Gd2Si2O7 [P2_1/c], neutral Va_O center (site 3 of 4), 44-atom cell, μi = μi(pure element) by SevenNet-l3i5 (machine-learned potential) -> defect formation enthalpy ΔHf 5.81 eV
In2Al2N3As [Pm], neutral Al vacancy (site 3 of 4), 32-atom cell, from the pure elements by r²SCAN+D3(BJ)-ATM -> defect formation enthalpy ΔHf 5.83 eV
Ti5Mo3 [Pmm2], neutral B_i center, Mo-rich case, periodic cell with 32 atoms by LDA (remark: doubtful: it includes the strain energy of another functional's geometry) -> defect formation enthalpy ΔHf -0.49 eV
Ni3Cu2Ga [Cmmm], neutral Ga-on-Cu antisite, 36-atom cell, from the pure elements by HSE (remark: doubtful: it includes the strain energy of another functional's geometry) -> defect formation enthalpy ΔHf -1.47 eV